First-principles data

Crystal & Space group & System & Method & Remark & Result & experimental value \\
\hline
Hf2N2Te & P21/m & - & DFT (r2SCAN) & - & shear modulus G 32 GPa; E-modulus 86 GPa & - \\
O9Rh2Sr3 & R-3c & - & hybrid DFT (HSE06) & - & theoretical energy band gap 2.1 eV & - \\
DyICl2 & C2/m & - & hybrid DFT (HSE06) & 4f levels left out & theoretical energy band gap 4.4 eV & - \\
RhS2Tl & R-3m & - & r²SCAN+rVV10 & - & V/N 20 A^3/atom & - \\
NiO3Te & P6_3 & neutral O monovacancy, O-rich & r²SCANh & - & E_form 3.4 eV & - \\
N3Ni15Rb & Cmmm & - & DFT (r2SCAN) & - & bulk modulus 77 GPa & - \\
Zr5Se4 & I4/m & - & DFT (r2SCAN) & - & ΔH_f -1.3 eV atom⁻¹ & - \\
Ge7Pd16Sc6 & Fm-3m & C at an interstitial site & DFT (r2SCAN) & - & binding energy of an extra carbon atom to the host lattice 0.78 eV; ΔV on adding one C atom -5.4 Å³; change in the cell's net magnetic moment due to a single carbon interstitial 0.00 μB & - \\
GaGe2Ni6Sb & Pmc2_1 & - & DFT (r2SCAN) & - & shear modulus G 65 GPa; E-modulus 171 GPa & - \\
OSr & P6_3/mmc & - & hybrid DFT (HSE06) & - & theoretical energy band gap 5.0 eV & OSr (Fm-3m): band gap = 5.8 eV \\
CaCu9N3Sr3Zn12 & P4mm & - & DFT (r2SCAN) & - & theoretical energy band gap 0.0 eV & - \\
IrPd2Ti2 & I4/mmm & (001) facet & DFT (r2SCAN) & - & γ_surf 2.1 J/m2 & - \\
Ba3BeO5 & P2_1/m & - & DFT (r2SCAN) & - & ΔH_f -2.6 eV atom⁻¹ & - \\
LiYS2 & R-3m & - & r²SCAN+rVV10 & - & bulk modulus 54 GPa & - \\
CuLi2NdOSSe & Pmmn & - & hybrid DFT (HSE06) & 4f levels left out & theoretical energy band gap 3.1 eV & - \\
Al16CuLi15O32 & P2 & - & hybrid DFT (HSE06) & - & theoretical density 2.75 g cm⁻³; energy relative to competing phases 12 meV per atom & - \\